First-principles data

Formula  Case  Functional  Remark  Lower limit of log10 of the uptake rate on Ru(0001) over that on GaN (150 °C)  Lower limit of log10 of the uptake rate on Ru(0001) over that on GaN (250 °C)  Lower limit of log10 of the uptake rate on Ru(0001) over that on GaN (350 °C)  Upper limit of log10 of the uptake rate on Ru(0001) over that on GaN (150 °C)  Upper limit of log10 of the uptake rate on Ru(0001) over that on GaN (250 °C)  Upper limit of log10 of the uptake rate on Ru(0001) over that on GaN (350 °C)
bare Ru(0001) versus GaN(0001), with OH on three in four of the top Ga atoms and H2O on the rest  initial uptake of RuO4 with no inhibitor, precursor at 10 Pa  transition-state theory on optB88-vdW//r2SCAN+rVV10 (no better than guessing on published processes)  r2SCAN+rVV10 missed its lab check on sticking probabilities; first steps on ideal surfaces, not a film's selectivity; the limits are for a further step that takes 1 s or no time; the slab has a lower form; this approach missed its lab check on selectivity; uptake on GaN is rough; uptake on Ru(0001) may be too high  11.2  9.9  9.1  21.7  20.8  20.2